| crystal | symmetry | system | functional | remark | integrated spin density summed over all As sites [electrons] | integrated spin density summed over all Mg sites [electrons] | integrated spin density summed over all O sites [electrons] | integrated spin density summed over all Si sites [electrons] |
|---|---|---|---|---|---|---|---|---|
| alpha-quartz SiO₂ | P3₂21 | Mg_Si–As_Si, 0 charge state, S = 1/2, symmetry close to C1 | DD-PBE0 on HSE06 geometries | HSE06, which gave the structure, may spread the hole too far | 0.00 | -0.01 | 1.01 | 0.00 |